First-principles data

* MoTe2, sheet: WC workfunction 4.6 eV